Calculated properties

[r2SCAN meta-GGA] Y2CoIrAl4 [Amm2]: DOS at the Fermi level (SOC included) = 0.63 per eV per atom, binding energy per atom relative to free atoms (SOC included) = 4.90 eV per atom